Simulation summary

When a Ga atom (neighbours O at 1.86, 1.94, 1.97 and 2.14 Å; H at 1.61 Å; nearest metal Ga at 2.94 Å; 1.61 Å from the defect) at an O vacancy holding one H (charge +1; as H on metal; the missing O was bonded to 3 Ga; nearest metals Ga at 1.9 Å, Ga at 2.3 Å, Ga at 2.3 Å, Zn at 2.5 Å and Ga at 3.4 Å) in amorphous InGaZnO_x (In/Ga/Zn molar ratio 1/2/1) is calculated with r2SCAN ΔSCF (remark: not checked against measurements; a learned potential made the glass; without the cell's charged background, about 0.2 eV higher per unit of positive charge), the ΔBE(Ga 2p) relative to the Ga mean in the defect-free film is -0.33 eV.
We ran B2GP-PLYP-D3(BJ)//ωB97X-D3(BJ) on H atom loss from gaseous AlH2(PH3) to form AlH(PH3) (remark: not checked against measurements) and found that its energy required to break the bond at T = 0 K is 2.37 eV.
When W(CO)6 adsorbed on a full inhibitor layer of butanethiol (bound by BuSH → C4H9S* + ½ H2; 5.6 per nm²) on TiN(100) (clean surface) (1.78 nm² periodic slab, gas held at 10 Pa) is calculated with transition-state theory on optB88-vdW//r2SCAN+rVV10 (remark: not checked against measurements; its electronic state is in doubt; the reference layer relaxed to a lower form; with estimated vibrations), the log10(θ) at adsorption-desorption equilibrium for the intact molecule, 250 °C, reactions ignored is -9.4.
We ran r2SCAN on HSE06 geometries on nitrogen at the oxygen position (N_{O}) in alpha-Al2O3 (space group R-3c) (charge 0, spin 1/2, about C2 symmetry, nucleus: O with 4 Al at 1.86 to 1.97 Å, 2.87 Å from the atom with the most spin, mean of 2 alike) and found that its e²qQ/h for ¹⁷O is 2.27 MHz and its spin-up minus spin-down electron count in the atom's Voronoi cell is 0.013 electrons.
We ran r²SCAN on a Ga atom (bonded to 4 O; 3.72 Å from the defect) at an O vacancy (charge 0; the missing O was bonded to 2 In and 1 Zn; nearest metals Zn at 1.7 Å, In at 1.8 Å, In at 2.3 Å, Ga at 3.2 Å and Ga at 3.2 Å) in amorphous InGaZnO4 cooled from the melt at 270 K/ps (remark: such values missed their lab check; a learned potential made the glass) and found that its ⁷¹Ga quadrupolar coupling constant C_Q is 19.8 MHz and its quadrupole asymmetry parameter η is 0.57.
When a Ga atom (bonded to 4 O; 3.69 Å from the defect) at an O vacancy (charge +2; the missing O was bonded to 1 In and 2 Ga; nearest metals In at 2.2 Å, Ga at 2.2 Å, Ga at 2.3 Å, In at 3.4 Å and Zn at 3.4 Å) in amorphous InGaZnO_x (In/Ga/Zn molar ratio 2/3/1) is calculated with HSE06 on r2SCAN geometries (remark: such values missed their lab check; a learned potential made the glass), the ⁷¹Ga quadrupolar coupling constant C_Q is -28.1 MHz.
We ran PW6B95-D3(BJ)//ωB97X-D3(BJ) on an intermediate of the gas-phase reaction RuO4 + Si(NH2)3 → RuO3 + Si(O)(NH2)3 (doublet, with both the old and the new bonds; second reactant: a molecular model of a K centre, which is a threefold Si with an unpaired electron; surface modeled: silicon nitride) (remark: not checked against measurements) and found that its H(298 K) − ΣH(free reactants, 298 K) is -393.3 kJ/mol.
When a single Sn atom adsorbed on Co(0001) is calculated with RPBE (remark: the same calculation in r2SCAN+rVV10 missed its lab check on barriers), the lowest hopping diffusion barrier is 0.023 eV.